Q: What does r2SCAN+rVV10 give for Fe_Co in stannite copper cobalt tin sulphide (1 in every 4 substituted) (remark: doubtful: it includes the strain energy of another functional's geometry)?
A: The energy of substitution is 0.0 eV.

Task: estimate the DFT (PBEsol) result for Lu_Ba in Ba2O6SnZr [P4/mmm, No. 123] (1 in every 6 substituted).
Answer: energy of substitution 1.4 eV